DFT results

| formula | system | functional | remark | lower limit of log10(uptake rate on TiN(100) / uptake rate on SiO$_2$) at 150 °C | lower limit of log10(uptake rate on TiN(100) / uptake rate on SiO$_2$) at 250 °C | lower limit of log10(uptake rate on TiN(100) / uptake rate on SiO$_2$) at 350 °C | upper limit of lg(R_TiN(100)/R_SiO$_2$) at T = 150 °C | upper limit of lg(R_TiN(100)/R_SiO$_2$) at T = 250 °C | upper limit of lg(R_TiN(100)/R_SiO$_2$) at T = 350 °C |
|---|---|---|---|---|---|---|---|---|---|
| TiN(100) (bare) versus OH-terminated a-SiO$_2$ at 4.1 per nm² | initial uptake of bis(ethylbenzene)molybdenum with no inhibitor, precursor gas at 10 Pa | transition-state theory on optB88-vdW//r2SCAN+rVV10 (no better than guessing on published processes) | r2SCAN+rVV10 missed its lab check on sticking probabilities; first steps on ideal surfaces, not a film's selectivity; one patch of a glass that a learned potential made; the limits are for a further step that takes 1 s or no time; the slab has a lower form; this approach missed its lab check on selectivity; uptake on SiO2 is rough; uptake on TiN(100) may be too high | -3.6 | -2.0 | -1.7 | 3.2 | 2.3 | 4.2 |